formula; case; functional; remark; out-of-plane d33,f of a substrate-clamped film [pm/V]
wurtzite AlN with B on 8.33% of the cation sites; (0001) film at +3% biaxial strain, one quasi-random Al44B4N48 cell, single domain; r²SCAN+rVV10; this method missed its lab check; 7.00
w-Al0.75Sc0.25N:Y with Y at 16.7% of cation sites; (0001) thin film under -2% biaxial strain, one quasirandom Al28Sc12Y8N48 supercell, monodomain state; LDA; the same calculation in r2SCAN+rVV10 missed its lab check; 10.63
wurtzite GaN with Ca on 8.33% of the cation sites and Ti on 8.33% of the cation sites; (0001) film at +2% biaxial strain, one quasi-random Ga40Ca4Ti4N48 cell, single domain; GGA-PBEsol; the same calculation in r2SCAN+rVV10 missed its lab check; 5.71
Pca2₁ ZrO2 with 3.12% Sr on cation sites, compensated by vacancies on 1.56% of O sites; single-domain (001) epitaxial film at +1% in-plane biaxial strain, single Zr31SrO63 SQS, 1 ∥ long axis, 3 ∥ polarization defined relative to the fluorite phase; r²SCAN; not checked against measurements; -4.95
Pca2₁ ZrO2 with 6.25% Al on cation sites, compensated by vacancies on 1.56% of O sites; single-domain (001) epitaxial film at -3% in-plane biaxial strain, single Zr30Al2O63 SQS, 1 ∥ long axis, 3 ∥ polarization defined relative to the fluorite phase; r²SCAN+rVV10; "not checked against measurements; functionals disagree widely"; -0.73
wurtzite ZnO with Ca on 8.33% of the cation sites; (0001) film at +3% biaxial strain, one quasi-random Zn44Ca4O48 cell, single domain; r²SCAN+rVV10; this method missed its lab check; 14.36
Pca2₁ Hf0.5Zr0.5O2 with 6.25% Sc on cation sites, compensated by vacancies on 1.56% of O sites; single-domain (001) epitaxial film at -2% in-plane biaxial strain, single Hf15Zr15Sc2O63 SQS, 1 ∥ long axis, 3 ∥ polarization defined relative to the fluorite phase; r²SCAN; "not checked against measurements; functionals disagree widely"; -1.22
w-Al0.75Sc0.25N:La with La at 16.7% of cation sites; (0001) thin film under +1% biaxial strain, one quasirandom Al28Sc12La8N48 supercell, monodomain state; LDA; the same calculation in r2SCAN+rVV10 missed its lab check; 13.91